Computed values

Compound & System & Functional & Remark & Harmonic vibrational frequency [cm⁻¹] & Harmonic wavenumber after deuteration (H → D) [cm⁻¹] \\
\hline
α-cristobalite SiO2(101) with 4.9 single silanols per nm² & band of the torsion of OH bonded to Si (one mode per cell) at the reacting site before the step O-MoCl4* + SiH4 → O-MoHCl3* + SiH3Cl (earlier: MoCl5 binds at O-H and loses Cl as HCl), 1.6 nm² cell & r²SCAN+rVV10 & such values missed their lab check in r2SCAN+rVV10 & 519 & 381 \\